We ran DFT (PBEsol) on cubic ordered Mg0.5Zn0.5Y (space group Fm-3m) (remark: without LO-TO splitting) and found that its highest optical phonon frequency at Γ is 237 cm⁻¹.
We ran MACE-MPA-0 (machine-learned potential) on orthorhombic SrLaIr4Ge4 (space group Cmmm) and found that its Voigt–Reuss–Hill shear modulus is 58.41 GPa, its E_VRH is 146.9 GPa, its ν_VRH is 0.257, its longitudinal wave velocity of the polycrystalline aggregate is 4.013 km s⁻¹, its transverse elastic wave velocity in the polycrystal is 2.294 km s⁻¹ and its elastic Debye temperature θ_D is 283.2 K.